compound, symmetry, theory, result
monoclinic NiNbVO6, "C2/m, #12", DFT-r2SCAN, shear elastic modulus 74 GPa; Young's modulus of elasticity 190 GPa
trigonal WMo2O6, "P321, #150", r²SCAN+U, volume 11.8 Å³ per atom